{"formula": "low-density amorphous InGaZnO4 (5.53 g/cm³)", "case": "O atom (bonded to 2 In and 1 Ga at 1.89 to 2.16 Å), quenched sample no. 6, free of defects", "xc": "r2SCAN meta-GGA", "remark": "such values missed their lab check; a learned potential made the glass", "oxygen-17 quadrupolar coupling C_Q [MHz]": 5.00, "EFG tensor asymmetry": 0.36}